{"compound": "ScZr3N", "space_group": "Pm-3m", "system": "isolated In impurity", "method": "r²SCAN", "solution energy of In on the Sc site [eV]": -1.27, "ΔH_sol(In on Sc site) at saturation [eV]": 0.34, "ΔV per In-for-Sc substitution [Å3]": -2.0}